Computed values

crystal  system  method  remark  quadrupole interaction constant eQV_zz/h for zirconium-91 [MHz]
m-zirconia  vanadium-on-Zr substitution, charge +2, spin 1/2, about C1 symmetry, nucleus: Zr with 7 O at 2.03 to 2.23 Å, 2.22 Å from the atom with the most spin  DD-PBE0 on HSE06 geometries  not checked against measurements; a lower, rearranged state exists  -35.3